Computed values

* Pt3Ga, (101) slab, about 9 Å thick, with Ni for the outermost Pt: r2SCAN density of states within about 0.2 eV of the Fermi energy 0.603 states/eV per atom, DOS spin polarization near EF -39.97 %, largest atomic spin magnetic moment 0.779 Bohr magnetons
* NiSn, (11-20) slab, about 14 Å thick, with Sb for the outermost Sn: LDA (remark: doubtful) density of states within about 0.2 eV of the Fermi energy 0.632 states/eV per atom
* BaIrIn2 [Cmcm], (001) surface, 4.0 Å film: HSE03+SOC density of states within about 0.2 eV of the Fermi energy 0.768 states/eV per atom
* Hf2NbMoC4 [R3m], (11-20) surface, 4.8 Å film: r2SCAN density of states within about 0.2 eV of the Fermi energy 0.396 states/eV per atom
* CaCuSn [P-62m], (10-10) surface, 6.4 Å film: optB88-vdW density of states within about 0.2 eV of the Fermi energy 0.629 states/eV per atom
* CaMgAl [P-62m], (10-10) surface, 20.3 Å film: HSE03 (remark: doubtful) density of states within about 0.2 eV of the Fermi energy 0.532 states/eV per atom
* Ti4TaAl5 [P4/mmm]: EV93 density of states within about 0.2 eV of the Fermi energy 0.809 states/eV per atom
* Sc5In4Ga [P4/mmm], (110) surface, 9.0 Å film: HSEsol density of states within about 0.2 eV of the Fermi energy 0.485 states/eV per atom
* TaNb2 [I4/mmm], (001) surface, 19.7 Å film: HSE06 density of states within about 0.2 eV of the Fermi energy 0.969 states/eV per atom
* Ti2Nb3Ru5 [C2/m], (100) surface, 12.9 Å film: r2SCAN density of states within about 0.2 eV of the Fermi energy 0.686 states/eV per atom
* SrIrZn2 [R-3m]: r2SCAN density of states within about 0.2 eV of the Fermi energy 0.542 states/eV per atom, average vF 4.421 10⁵ m/s
* Ti2NbRu3 [P4/mmm], (110) surface, 8.7 Å film: PBEsol density of states within about 0.2 eV of the Fermi energy 0.701 states/eV per atom